At the RPBE on r²SCAN geometries level, one impact of a neutral 25 eV Ar atom on low-cristobalite SiO2(101) carrying 4.9 Si-H per square nanometre (θ_i = 0°, b = 0.66 Å from H at +0.8 Å and 1.16 Å from Si at −0.5 Å relative to the top, T_slab = 0 K, at max force on the projectile) (remark: not checked against measurements; one trajectory, not a mean) shows a relative potential energy (reference: substrate at rest, projectile far from the surface) of 13.83 eV.